Computed values

trigonal ordered Ga0.5Al0.5N (P3m1, #156) (P = 12 GPa) was studied in DFT (PBEsol), where its lowest zone-center optical phonon frequency (negative if imaginary) equals 177.1 1/cm, its orientation-averaged phonon thermal conductivity at 300 K equals 212.7 W/(m K), its 300 K lattice thermal conductivity (LTC) transverse to the c axis equals 244.9 W/(m K), its c-axis component of the lattice thermal conductivity tensor at 300 K equals 148.2 W/(m K) and its directionally averaged lattice thermal conductivity at 300 K without isotope scattering equals 236.4 W/(m K). trigonal Ir2Ni (P-3m1, #164) was studied in hybrid DFT (HSE06), where its lowest zone-center optical phonon frequency (negative if imaginary) equals 95.41 1/cm. Within PET-OMat-S (machine-learned potential), tetragonal BaSr2Zn (I4/mmm, #139) is found to have a lowest zone-center optical phonon frequency (negative if imaginary) of 45.31 1/cm. Within PET-OMat-S (machine-learned potential), cubic BaSrNb2O6 (Fm-3m, #225) is found to have a lowest zone-center optical phonon frequency (negative if imaginary) of 65.25 1/cm. hexagonal CdMoN2 (P63mc, #186) (in the unit cell of ZnMoN2) was studied in DFT (PBEsol), where its lowest zone-center optical phonon frequency (negative if imaginary) equals -59.06 1/cm. orthorhombic Pt3Cu2Ge (Cmmm, #65) was studied in hybrid DFT (HSE06), where its lowest zone-center optical phonon frequency (negative if imaginary) equals 49.19 1/cm. Within DFT (r2SCAN), rhombohedral KBiSTe (R3m, #160) is found to have a lowest zone-center optical phonon frequency (negative if imaginary) of 58.78 1/cm. Within DFT (PBEsol), rhombohedral Zr2InN (R-3m, #166) (in the unit cell of Ti2InN) is found to have a lowest zone-center optical phonon frequency (negative if imaginary) of 127.9 1/cm, a 300 K lattice-scattering resistivity in the basal plane of 13.58 μΩ·cm, a phonon-limited resistivity along the c axis at 300 K of 15.68 μΩ·cm, an electron-phonon coupling parameter of 0.251 and an electronic mean free path at T = 300 K of 13.31 nm.